Formula	Symmetry	Case	Theory	Remark	Result
(2×1)-reconstructed Si0.5Ge0.5(100) with each dimer atom capped by one Cl	-	reaction Cl* + GeH4 → H* + GeH3Cl, 1.22 nm² supercell	HSE06-D3(BJ)//r2SCAN+rVV10	r2SCAN+rVV10 missed its lab check on barriers; one random arrangement of the alloy	barrier height measured from the adsorbed state 1.35 eV; energy of the transition state with respect to the separated reactants 1.16 eV
cubic yttrium oxide	-	O vacancy neighboring a N dopant on an O site, charge -1, atom: O with 4 Y at 2.25 to 2.29 Å, 3.2 Å from the defect	HSE06 ΔSCF on r2SCAN geometries	such values missed their lab check	O 1s core-electron binding energy shift (ΔCEBE) relative to the pristine lattice -0.36 eV
amorphous In-Ga-Zn oxide (In:Ga:Zn = 3:1:2)	-	O atom (bonded to 2 In, 1 Ga and 1 Zn; 2.34 Å from the defect) at an O vacancy holding one H (charge +1; as H on metal; the missing O was bonded to 2 In, 1 Ga and 1 Zn; nearest metals Zn at 2.0 Å, In at 2.1 Å, Ga at 2.3 Å, In at 2.5 Å and Zn at 3.2 Å)	r2SCAN	not checked against measurements; a learned potential made the glass; without the cell's charged background, about 0.2 eV higher per unit of positive charge; with the core hole its sign may differ	initial-state contribution to the O 1s binding energy shift from the average over O atoms in the defect-free film 0.65 eV; initial-state chemical shift of the O 1s XPS binding energy from the same atom's defect-free value 0.52 eV
Au (gold)	Fm-3m	Mg_Au at the unstable stacking fault along the 1/6[11-2] slip path on (111)	PBEsol on r2SCAN geometries	not checked against measurements	ΔE_seg (site adjacent to the fault plane, nearest position, negative = segregation favored) 0.022 eV; segregation energy at the lowest-energy site near the fault (negative = bound) -0.017 eV
SiCl4 adsorbed on F-terminated Si(100)-(2×1) with one F per dimer atom	-	molecular adsorbate, areal density 0.85 nm⁻²	r2SCAN+rVV10	-	shortest nonbonded distance from Cl of the adsorbed species to F of the substrate surface 3.05 Å; maximum change in Si–Cl bond length upon adsorption 0.011 Å
C on B's site beside a vacancy of N in free-standing monolayer h-BN	-	-	r2SCAN+rVV10	the conduction band edge is a weakly bound state; such values missed their lab check	(2+/+) CTL below the CBM 6.36 eV; (+/0) CTL below the CBM 3.98 eV; (0/−) CTL below the CBM 0.60 eV
interstitially incorporated Pd in amorphous TaN	-	relaxed from the largest voids, site-averaged	PBEsol on r2SCAN geometries	not checked against measurements; a learned potential made the glass; the glass settled further at some sites	heat of solution relative to bulk Pd 0.21 eV
cyclo[CH(SiCl2)CHCHCHCH]* → Cp(ads) + SiCl2* on the Si-terminated (111) surface of NiSi2	-	-	harmonic transition-state theory on rev-vdW-DF2	this method missed its lab check on barriers; a much lower path may exist	log₁₀ of the forward rate constant kf (s⁻¹) at 200 °C -1.4; log₁₀ of the forward rate constant kf (s⁻¹) at 300 °C 1.4; log₁₀ of the forward rate constant kf (s⁻¹) at 400 °C 3.3; common logarithm of the rate constant of the back reaction in s⁻¹ per site, at 300 °C and unit coverages 5.1
TaC (tantalum carbide)	Fm-3m	migration of the O interstitial, rate-limiting transition state for 3D diffusion, O with 1 C and 3 Ta neighbors	r2SCAN	rough, from a coarse k-mesh	defect relaxation volume 10.1 Å³
CdTe (cadmium telluride)	F-43m	anti-phase boundary on the (110) plane, with in-plane displacement from the ideal configuration, normal strain ε⊥ = −3%, including work against constant σ⊥	r2SCAN	-	normal displacement across the fault (positive for expansion) 0.105 Å
a-In-Ga-O (cation ratio In:Ga = 1:1)	-	In atom (bonded to 7 O; 3.22 Å from the defect) at interstitial H (charge -1; as H on metal; nearest metals In at 1.9 Å, In at 2.3 Å, In at 2.7 Å, In at 3.2 Å and Ga at 3.4 Å)	HSE06 on r2SCAN geometries	such values missed their lab check, which had only other elements; a learned potential made the glass; usually not the lowest form at this charge	QCC C_Q for In-115 -199 MHz
alpha-germanium	-	substitutional Pb, charge state q = 0	HSE06	-	diagonal element of the isotropic on-site force-constant matrix of Pb 11.1 eV/Å²